Calculations on CsMnBr3 [P63/mmc, no. 194] with B3LYP (remark: in its own antiferromagnetic order) yield a magnetization M of 0.00 μ_B/atom. Calculations on CsPbI2Br [Pnma, no. 62] with r2SCAN+rVV10, corrected for spin-orbit coupling yield an enthalpy of formation of -1.22 eV per atom. Calculations on Cs3Sb2I9 [P-3m1, no. 164] with B3LYP yield a calculated bandgap of 2.67 eV. As measured, it has a band gap of 2.05 eV (layered perovskite). With HSE06, we obtain for D023 HfAl3 an atomic volume of 16.9 Å³/atom.